1. Si2CN4 (Aea2, orthorhombic), Ir atom occupying a Si lattice site (IrSi): r2SCAN with HSE06 band edges (remark: spin-orbit coupling matters here, and is left out; less sure for a partly filled d or f shell; a charge may not be stable; an unsure finite-size correction; the carriers may be the host's own; the host's gap may be too narrow) transition level (-3/-4) above Ev 5.50 eV, transition level (-3/-4) below Ec 0.27 eV
2. hexagonal GaN, complex formed by a Cd atom occupying a Ga lattice site and a Cd atom occupying a Ga lattice site (CdGa–CdGa), spin magnetic moments of 3 and 2 μB in charge states +1 and 0, respectively: HSE (remark: the spin is unsure) donor level (+1/0) above Ev 0.07 eV, donor level (+1/0) below Ec 3.14 eV
3. Si-I, complex formed by substitutional As and substitutional Se (AsSi–SeSi), lowest-energy configuration for each charge state: DD-r2SCAN donor level (+1/0) above Ev 0.90 eV, d(ET − EV)/dp, +1/0 level -7 meV/GPa, rate of change with pressure of EC − ET for the (+1/0) level -10 meV/GPa
4. Mg3CdTe4 (P-43m), K on Cd's site, an ordered alloy: HSE (remark: spin-orbit coupling matters here, and is left out; not converged with the cell's size; a lower state may be missing; the host's gap may be too narrow; not checked against measurements) acceptor level (0/-1) above Ev 0.54 eV, acceptor level (0/-1) below Ec 2.21 eV